tetragonal Hf$_3$Ru$_2$Cu (space group P4/mmm)
functional: PBEsol
lowest q = 0 optical phonon frequency ν$_{opt}$ (minus sign if imaginary): 69.07 cm⁻¹

Pb2Sn2SeTe3 (space group R3m), +0.5% biaxial strain in the (0001) plane
functional: HSE06
remark: doubtful: the cells may differ in a second way, such as a distortion that only some of them made, so their differences needn't come from the stated change
lowest q = 0 optical phonon frequency ν$_{opt}$ (minus sign if imaginary): -39.71 cm⁻¹